Calculated properties

C8H6CrSe4 (P-1) was studied in DFT-HSE06 (remark: doubtful: it includes the strain energy of another functional's geometry), where its formation energy equals 0.48 eV/atom.